{"compound": "interstitial H in amorphous InGaZnO4 (cooled at 270 K/ps)", "system": "168-atom sample no. 3", "method": "HSE06 + transition-state theory with r²SCAN prefactors", "remark": "a learned potential made the glass; the activation energy is too high, to judge by measurements", "log10 of the defect diffusion coefficient in cm²/s for charge state +1 at 100 °C": -22.5, "log10 of the defect diffusion coefficient in cm²/s for charge state +1 at 200 °C": -18.0, "log10 of the defect diffusion coefficient in cm²/s for charge state +1 at 300 °C": -15.1, "log10 of the defect diffusion coefficient in cm²/s for charge state +1 at 400 °C": -13.0}